Computed values

1. Si vacancy with added 2 H near the interface of SiO2 on the polar faces of 4H-SiC, 3.2 Å from the SiO₂/4H-SiC(0001) Si-face interface (interface 1), on the 4H-SiC side: HSE06 (remark: one site in one model; this method missed its lab check) thermodynamic charge-state transition energy (-1/-2) measured from the valence band top of 4H-SiC 2.03 eV